Calculated properties

Formula, Space group, System, Functional, Remark, Result
Li2CoFeO4, Imma, -, r2SCAN+U, -, net magnetic moment μ 0.0 μ_B/atom
Ta₂B(001) (I4/mcm)/CsPbBr₃(010) (Pnma), -, -, r2SCAN+rVV10 with HSE06 band edges, this method failed a lab check: a barrier's change between two metals on one substrate, n-type SBH 0.50 eV
Ba3SrBi2O9, P-3m1, -, HSE06 with spin–orbit coupling, -, 900 K conductivity-to-relaxation-time ratio (undoped) 0.0017 ×10¹⁸ per Ω m s
monoclinic Y₅Os₂O₁₂, No. 12, -, r2SCAN, -, Vzz at the Os nucleus -36.7 ×10²¹ V/m²; Os quadrupolar asymmetry parameter ηQ 0.86; abs(CQ) for Os 763 MHz; frequency of the uppermost Os NQR line 426 MHz
triclinic ordered In₀.₈Ga₀.₂, No. 2, -, r2SCAN, -, formation energy relative to the convex hull 56 meV per atom
Ni2ZrSb, P63/mmc, -, r2SCAN, -, lowest plasmon excitation energy 15.42 eV; hyperbolic spectral bandwidth Δ(ħω) 0.02 eV
CrRh5Pt6, Immm, -, r2SCAN, -, Cr quadrupolar asymmetry parameter ηQ 0.02
Ba4MgSi2N6, Fddd, "Mg on Ba's site, site 16g at 0.12 0.12 0.29, in the growth that favours it most", r2SCAN with HSE06 band edges, further charges may be stable, defect formation energy at mid-gap 1.15 eV
Cs4AuCl3, Cmmm, 197Au Mössbauer spectrum, r2SCAN+rVV10, -, quadrupolar splitting for Au 0.06 mm/s; Vzz at the Au nucleus 0.52 ×10²¹ V/m²; Au quadrupolar asymmetry parameter ηQ 0.97
tetragonal Y₂Pt₃GaSi₄, No. 115, -, r2SCAN, -, shear modulus G 36.1 GPa
orthorhombic TaNiAu, No. 44, -, r2SCAN, -, Vzz at the Au nucleus 6.23 ×10²¹ V/m²; Au quadrupolar asymmetry parameter ηQ 0.49; abs(CQ) for Au 82.4 MHz; frequency of the uppermost Au NQR line 42.8 MHz
Mg3Nb2O8, Cmce, W on Nb's site, r2SCAN with HSE06 band edges, -, PL band width W(300 K) for hole capture by the 0 state 0.80 eV